| Formula | Space group | Case | Functional | Result |
|---|---|---|---|---|
| Cu | - | -0.8% isotropic strain within the (001) plane | MEAM (force field) | energy relative to the unstrained structure 0.608 meV per atom; avg. in-plane stress (+ = tension) -1.051 GPa |
| silver aluminum indium telluride Ag₂AlInTe₄ | #82 | -1.6% isotropic strain within the (001) plane | DFT-r2SCAN | energy relative to the unstrained structure 2.329 meV per atom; avg. in-plane stress (+ = tension) -0.724 GPa |
| GaIn₂N₂As | #156 | ε_[0001] = +2%, uniaxial | PBE+D3 | atomic volume 18 A^3/atom |
| Ta2Nb3P5 | Immm | - | LAK | near-Fermi-level density of states (DOS, window half-width ≈ 0.2 eV) 0.610 states/eV per atom |